An interstitial manganese atom in c-BAs was studied in DFT (r2SCAN) (remark: a lower state may be missing), where its number of unpaired electrons in the +2 charge state equals 5, its number of unpaired electrons in the +1 charge state equals 4, its number of unpaired electrons in the 0 charge state equals 3, its number of unpaired electrons in the -1 charge state equals 2, its Mn local moment for q = +2 (PAW sphere) equals 3.61 Bohr magnetons and its Mn local moment for q = +1 (PAW sphere) equals 3.07 Bohr magnetons.

Magnesium on the aluminum site in ordered In₀.₂₅Al₀.₇₅As (space group P-43m) (alloy with an ordered atomic arrangement) was studied in DFT (r2SCAN), where its number of unpaired electrons in the 0 charge state equals 1, its number of unpaired electrons in the -1 charge state equals 0.0 and its Mg local moment for q = 0 (PAW sphere) equals 0.01 Bohr magnetons.

Within DFT (r2SCAN), ruthenium on the aluminum site in ordered Ga₀.₈₇₅Al₀.₁₂₅As (space group F-43m) (alloy with an ordered atomic arrangement) (remark: the spin is unsure) is found to have a number of unpaired electrons in the +1 charge state of 0.0, a number of unpaired electrons in the 0 charge state of 1 and a Ru local moment for q = 0 (PAW sphere) of 0.55 Bohr magnetons.

Within DFT (r2SCAN), Sr on Mg's site in MgAl2O4 spinel (space group Fd-3m) is found to have a number of unpaired electrons in the +1 charge state of 1 and a number of unpaired electrons in the 0 charge state of 0.0.

An interstitial manganese atom in zinc-blende AlP (space group F-43m) was studied in DFT (r2SCAN) (remark: a lower state may be missing), where its number of unpaired electrons in the +2 charge state equals 5, its number of unpaired electrons in the +1 charge state equals 4, its number of unpaired electrons in the 0 charge state equals 3, its Mn local moment for q = +2 (PAW sphere) equals 3.94 Bohr magnetons, its Mn local moment for q = +1 (PAW sphere) equals 3.47 Bohr magnetons and its Mn local moment for q = 0 (PAW sphere) equals 2.97 Bohr magnetons.

An interstitial palladium atom in ordered Ga₀.₇₅Al₀.₂₅P (space group P-43m) (alloy with an ordered atomic arrangement) was studied in DFT (r2SCAN) (remark: a lower state may be missing; the spin is unsure), where its number of unpaired electrons in the +1 charge state equals 1, its number of unpaired electrons in the 0 charge state equals 0.0 and its Pd local moment for q = +1 (PAW sphere) equals 0.22 Bohr magnetons.

Within DFT (r2SCAN), Sr on Ta's site in ferroelectric LiTaO3 (space group R3c) is found to have a number of unpaired electrons in the -2 charge state of 1 and a number of unpaired electrons in the -3 charge state of 0.0.

Germanium on the zinc site in cubic ZnS was studied in DFT (r2SCAN), where its number of unpaired electrons in the +2 charge state equals 0.0, its number of unpaired electrons in the +1 charge state equals 1, its number of unpaired electrons in the 0 charge state equals 0.0 and its Ge local moment for q = +1 (PAW sphere) equals 0.19 Bohr magnetons.

Rhenium on the carbon site in Si₂CN₄ (space group Aea2) was studied in DFT (r2SCAN) (remark: the spin is unsure), where its number of unpaired electrons in the +3 charge state equals 0.0, its number of unpaired electrons in the +2 charge state equals 1, its number of unpaired electrons in the +1 charge state equals 0.0, its number of unpaired electrons in the 0 charge state equals 1, its number of unpaired electrons in the -1 charge state equals 0.0 and its number of unpaired electrons in the -2 charge state equals 1.

Within DFT (r2SCAN), vanadium (V, which isn't a vacancy) on Sr's site in cubic SrTiO3 (space group Pm-3m) is found to have a number of unpaired electrons in the +3 charge state of 0.0, a number of unpaired electrons in the +2 charge state of 1, a number of unpaired electrons in the +1 charge state of 2, a number of unpaired electrons in the 0 charge state of 3, a V local moment for q = +2 (PAW sphere) of 0.99 Bohr magnetons and a V local moment for q = +1 (PAW sphere) of 1.85 Bohr magnetons.

Cerium on the gallium site in α-Ga₂O₃ was studied in DFT (r2SCAN), where its number of unpaired electrons in the +1 charge state equals 0.0 and its number of unpaired electrons in the 0 charge state equals 1.